Computed values

Sr₅Ru₂N₆ (space group C2/c, No. 15) was studied in r2SCAN meta-GGA, where its plasma frequency equals 0.98 eV, its rms Fermi velocity equals 1.28 ×10⁵ m/s, its resistivity times mean free path equals 69.4 ×10⁻¹⁶ Ω m², its lowest plasma frequency equals 0.88 eV, its highest plasma frequency equals 1.11 eV and its resistivity times mean free path along best axis equals 53.5 ×10⁻¹⁶ Ω m².

TiPd₇Cu₄ (space group P-3m1, No. 164) was studied in r2SCAN meta-GGA, where its plasma frequency equals 3.52 eV, its rms Fermi velocity equals 3.79 ×10⁵ m/s, its resistivity times mean free path equals 16.4 ×10⁻¹⁶ Ω m², its lowest plasma frequency equals 3.07 eV, its highest plasma frequency equals 3.73 eV and its resistivity times mean free path along best axis equals 14.8 ×10⁻¹⁶ Ω m².